First-principles data

Formula; Symmetry; Case; Method; Remark; E_surf [J/m^2]
La4AuBr5; C2/m; (010) face, 6.1-Å-thick slab; HSEsol; doubtful: it includes the strain energy of another functional's geometry; 0.6
Hf2TiC2; C2/m; (001) face, 11.7-Å-thick slab; DFT (PBEsol); -; 2.2
Zr3Ta2C5; C2/m; (100) surface, 18.7 Å film; AM05; doubtful: it includes the strain energy of another functional's geometry; 4.4
Hf2Ta2C3; R3m; (11-20) face, 6.4-Å-thick slab; r2SCAN meta-GGA; -; 3.3
Ag3Al; R-3m; (11-20) face, 4.3-Å-thick slab; EAM (force field); -; 1.1
MgInAl; P4/nmm; (100) face, 7.7-Å-thick slab; SevenNet-0 (machine-learned potential); -; 0.5
Ti6N2O; P-31m; (10-10) surface, 13.4 Å film; r²SCAN+D3(BJ)-ATM; -; 3.1
ScBiO3; Pnma; (100) surface, 8.8 Å film; HSE06 hybrid DFT; -; 0.9